Simulation summary

With PBEsol, we obtain for C14H18Br2At2N2 (P-1) (+0.75% uniaxial strain along [100]) (remark: doubtful: the cell isn't fully relaxed) a mean electron effective mass of 3.28 m_e.
With r²SCAN, we obtain for RuLaCa₂O₆ (P1̄) a mean electron effective mass of 1.06 m_e.
Calculations on LiNO₃ (lithium nitrate) (R3̄c) (uniaxial strain ∥ [11̄00]: +1%) with PBEsol yield a mean electron effective mass of 3.83 m_e.
With PBEsol, we obtain for ordered Ba₁.₅Ca₀.₅CoO₄ (P3̄m1) (remark: not the ground state; doubtful: the gap is so narrow that the bands may be inverted) a mean electron effective mass of 2.19 m_e.
Calculations on Zn₄PbS₃Se₂ (R3m) with vdW-DF-cx yield a mean electron effective mass of 1.00 m_e.
Calculations on ordered CdS₀.₂₅Te₀.₇₅ (P4̄3m) with HSE06 yield a mean electron effective mass of 0.11 m_e.
Calculations on CSe₂ (carbon diselenide) (Pnma) with TASK (remark: doubtful) yield a mean electron effective mass of 1.71 m_e.
With HSE06, we obtain for AlZnNSe (R3m) a mean electron effective mass of 0.14 m_e.
With AM05, we obtain for Sr2TeSe2 (I4/mmm) (at 2 GPa) a mean electron effective mass of 0.31 m_e.
Calculations on KH₂PO₃S (Cm) (biaxially strained by +3% in the (001) plane) with LAK yield a mean electron effective mass of 0.45 m_e.
Calculations on cubic TaPb₂ScO₆ (at p = 3 GPa) with HSE06 yield a mean electron effective mass of 0.28 m_e.
With rSCAN, we obtain for KHgN3O6 (R3) a mean electron effective mass of 0.52 m_e.
With r2SCAN+rVV10, we obtain for AlNi₂Hf₂As (I4̄2d) (uniaxial strain ∥ [001]: -1%) (remark: doubtful) a mean electron effective mass of 0.65 m_e.
Calculations on CaTl2Se2O8 (R-3m) (on the lattice of SrTl2Se2O8) with LAK (remark: doubtful) yield a mean electron effective mass of 1.17 m_e.
Calculations on MgAl₂O₄ (magnesium aluminum oxide) (R3m) (uniaxial strain ∥ [112̄0]: -2.4%) with r²SCAN yield a mean electron effective mass of 0.43 m_e.
With GLLB-SC, we obtain for HfInNaF₆ (P312) (biaxially strained by +3% in the (101̄0) plane) (remark: doubtful) a mean electron effective mass of 1.29 m_e.
Calculations on Al4Te3O3 (Cm) with r²SCAN yield a mean electron effective mass of 0.34 m_e.
With PBEsol, we obtain for pyrite-type SiN₂ (uniaxial strain ∥ [001]: +1.2%) a mean electron effective mass of 0.63 m_e.
With r2SCAN+D4, we obtain for C₄H₁₀N₂S₄ (P2₁/c) (shear strain of +1.5% between the [010] and [001] directions) a mean electron effective mass of 1.32 m_e.
With GLLB-SC, we obtain for ordered SrCaSi₀.₅Ge₀.₅ (Imma) (biaxially strained by -3% in the (001) plane) a mean electron effective mass of 0.44 m_e.
With rVV10, we obtain for C₁₈H₈Se₄ (P2₁/c) a mean electron effective mass of 3.14 m_e.
With r²SCAN, we obtain for Y2C3N6 (C2/m) (+2.4% biaxial strain in the (001) plane, other dimensions held) a mean electron effective mass of 0.80 m_e.
With r²SCAN, we obtain for SrZrTi2O7 (C2) (on the lattice of CaZrTi2O7) (remark: doubtful) a mean electron effective mass of 2.39 m_e.
Calculations on CaSbO3 (R-3) with PBEsol+D3(BJ) yield a mean electron effective mass of 0.51 m_e.
Calculations on Cu₂ScLaO₄ (P3̄m1) with GAM (remark: doubtful) yield a mean electron effective mass of 3.80 m_e.
Calculations on S (sulphur) (P1̄) with PBEsol+D3 yield a mean electron effective mass of 1.04 m_e.
With PBEsol, we obtain for ZnCa₂O₃ (P3̄m1) a mean electron effective mass of 0.37 m_e.
Calculations on PbCaTeO₆ (P312) with PBEsol yield a mean electron effective mass of 0.38 m_e.
With PBEsol, we obtain for Zn₂HgPbTe₄ (P3m1) a mean electron effective mass of 0.42 m_e.
With r2SCAN+D3(BJ), we obtain for C₄H₈N₁₀O₈ (P1̄) (at p = 1.5 GPa) (remark: doubtful) a mean electron effective mass of 4.23 m_e.
With r²SCAN, we obtain for Sb3NbO7 (C2221) a mean electron effective mass of 0.59 m_e.
With r2SCAN+D3(BJ), we obtain for C₂H₆Zn (P2₁/c) a mean electron effective mass of 0.72 m_e.